Calculations on F-43m ZnTe(110) on F-43m InP(110) with r²SCAN+rVV10 yield a work of separation of 1.29 J/m², a shortest distance across of 2.32 Å and an interface dipole of 0.02 eV. Calculations on cubic CdSe (110) grown on InGaSb$_{2}$ (100) [zincblende (110)] with r²SCAN+rVV10 with dielectric-dependent hybrid r²SCAN band edges (remark: not checked against measurements) yield a valence offset (film less substrate) of -1.64 eV and a conduction offset (film less substrate) of 0.07 eV. With r²SCAN+rVV10, we obtain for a film of cubic ZrO$_{2}$ (111) on K$_{2}$S$_{3}$ (110) a work of separation of 0.52 J/m², a shortest distance across of 2.72 Å and an interface dipole of 1.03 eV. Calculations on I-42m Zr3GeO8(001) on R-3m GeSb2Te4(0001) with r²SCAN+rVV10 yield a work of separation of 0.34 J/m² and a shortest distance across of 3.22 Å.